First-principles data

We ran r²SCAN+SOC on Se substituting for B (site 4 of 4) in W3CrB4 in P1 (1 in 16) and found that its density of states within about 0.4 eV of the Fermi level is 0.428 states/eV per atom. When a neutral Ag antisite on the Co site in AgCoMo6 in #200 (cell size N_atoms = 32) is calculated with PBEsol, the density of states within about 0.4 eV of the Fermi level is 0.997 states/eV per atom and the spin polarisation near the Fermi level is -3.16 %. We ran PBEsol on a neutral Sb monovacancy (site 3 of 3) in ordered AlAs0.25Sb0.75 in #121 (32-atom supercell, elemental reference states) and found that its defect formation energy is 3.43 eV. We ran HSE06 on CdHg2Zn2Te5 in I-4m2 and found that its theoretical smallest direct gap is 0.914 eV.